{"formula": "one adsorbed Cu atom at a B-type step (triangular microfacet) of Cu(111) with an alternating Cu–In step edge", "xc": "r²SCAN+rVV10", "remark": "this method missed its lab check on barriers; the adatom is metastable, as it's lower once it enters or rearranges the surface; the added element's arrangement is assumed", "terrace hopping barrier, upper terrace [eV]": 0.051, "diffusion barrier for hopping along the lower step edge [eV]": 0.374, "activation energy for hopping down over the step edge, starting at the upper edge [eV]": 0.556, "Schwoebel barrier for hopping over the step edge (descent saddle less terrace saddle) [eV]": 0.461, "Eex for descent of the step (from the upper edge) [eV]": 0.065, "excess energy of the exchange-descent transition state over the terrace-diffusion transition state [eV]": -0.030}